Simulation summary

Calculations on MnZn3SeTe3 [Amm2] with PET-OMat-S (machine-learned potential) (remark: without LO-TO splitting) yield a top optical phonon of 192 cm-1. With DFT (r2SCAN), we obtain for K2SnBr6 [P4/mnc] a volume of 33.2 Å³/atom.